First-principles data

SrMg<sub>3</sub>TiN<sub>4</sub> [I4<sub>1</sub>/a, tetragonal], substitutional Li impurity at the Sr site
functional: DD-RSH-CAM
remark: further charges may be stable
(0/−1) acceptor level above the valence band: 0.74 eV
(0/−1) acceptor level below the conduction band: 3.33 eV

Mg<sub>2</sub>Te<sub>2</sub>O<sub>7</sub> [Cm, monoclinic], substitutional F impurity at the O site, site 4b at 0.39 0.19 0.68
functional: DFT-HSE06
(+1/−1) transition level above the valence band: 2.35 eV
(+1/−1) transition level below the conduction band: 2.14 eV